The bound N–vacancy pair, with the vacancy on the Ta site, in Ta2C (P-3m1) (N coordinated by 5 Ta and 1 C, host C displaced from the lattice sites) was studied in r2SCAN meta-GGA, where its shortest N-Ta interatomic distance equals 2.08 Å, its shortest N-C interatomic distance equals 2.62 Å, its distance from N to the nearest ideal C lattice site (vacant) equals 0.22 Å and its d(N–nearest vacant Ta site) equals 2.4 Å.